Task: estimate the rev-vdW-DF2 result for NbZrSTe3 in P3m1.
Answer: DOS within ~0.2 eV of E_F 0.730 states/eV per atom

Q: What does DFT-r2SCAN give for Hf2Pt2Co2ZnGa in P-4m2 (+2.25% uniaxial strain along [110])?
A: The DOS within ~0.2 eV of E_F is 0.233 states/eV per atom, the electron spin polarization in an energy window around E_F is 92.58 % and the largest local magnetic moment (spin contribution) is 1.472 μ_B.

Task: estimate the DFT (LDA) result for Fe2Pt in C2/m (remark: doubtful: the cells may differ in a second way, such as a distortion that only some of them made, so their differences needn't come from the stated change).
Answer: DOS within ~0.2 eV of E_F 1.141 states/eV per atom and electron spin polarization in an energy window around E_F -0.09 %

Task: estimate the v2-sregTM result for plutonium bismuth phosphide (Pu4BiP3) in Pm-3m.
Answer: DOS within ~0.2 eV of E_F 1.636 states/eV per atom, electron spin polarization in an energy window around E_F 96.25 % and largest local magnetic moment (spin contribution) 4.928 μ_B

Task: estimate the DFT-r2SCAN result for Hf5ZrC2P2 in Amm2 (biaxial ε_∥ = -1.5%, (100) plane).
Answer: DOS within ~0.2 eV of E_F 0.309 states/eV per atom, strain-induced change in total energy 7.921 meV/atom and mean in-plane stress (negative in compression) -5.441 GPa

Task: estimate the HSE06+D3(BJ) result for NbS2 in R-3m (+1.5% uniaxial strain along [1-100]).
Answer: DOS within ~0.2 eV of E_F 0.482 states/eV per atom, average Fermi velocity 5.435 10⁵ m/s, strain-induced change in total energy 2.297 meV/atom and uniaxial normal stress (compression negative) 2.397 GPa

Task: estimate the vdW-DF3-opt1 result for intermetallic Au2PbGa2 in P63/mmc (remark: doubtful).
Answer: DOS within ~0.2 eV of E_F 0.373 states/eV per atom

Q: What does DFT-PBEsol give for intermetallic YHgPb in P63mc?
A: The DOS within ~0.2 eV of E_F is 0.379 states/eV per atom.

Q: What does DFT-r2SCAN give for Cu2Ag7 in P-31m?
A: The DOS within ~0.2 eV of E_F is 0.232 states/eV per atom.

Task: estimate the DFT-PBEsol result for HfZrIr2Co2In2 in P-4m2.
Answer: DOS within ~0.2 eV of E_F 0.379 states/eV per atom, electron spin polarization in an energy window around E_F 64.67 %, largest local magnetic moment (spin contribution) 0.971 μ_B, magnetocrystalline anisotropy energy (positive for an easy axis) -0.005 meV/atom, E_MCA/V (easy axis positive) -0.053 MJ/m³ and M_orb for the most magnetic atomic species 0.026 μ_B

Q: What does r²SCAN+SOC give for intermetallic Hf6RuRh in I4/mmm?
A: The DOS within ~0.2 eV of E_F is 0.962 states/eV per atom.

Q: What does vdW-DF2 give for Pb2CdZnSe4 in Pmmm?
A: The DOS within ~0.2 eV of E_F is 0.261 states/eV per atom.

Task: estimate the WC+SOC result for aluminum gold boride (AlAuB4) in P6/mmm (under 3 GPa).
Answer: DOS within ~0.2 eV of E_F 0.143 states/eV per atom

Q: What does MS-B86bl give for Hf3Ni3Ge2Si in P-62m?
A: The DOS within ~0.2 eV of E_F is 0.463 states/eV per atom.

Task: estimate the DFT-PBEsol result for intermetallic FePt2Ga in I4/mmm.
Answer: DOS within ~0.2 eV of E_F 0.812 states/eV per atom, average Fermi velocity 2.972 10⁵ m/s, electron spin polarization in an energy window around E_F -69.57 %, Hill-averaged shear modulus G_H 71.94 GPa, Young's modulus (Voigt–Reuss–Hill average) 194.5 GPa and elastic modulus C11 290.8 GPa

Q: What does LDA (VWN) give for Ni2CuIn2 in P3m1?
A: The DOS within ~0.2 eV of E_F is 0.574 states/eV per atom.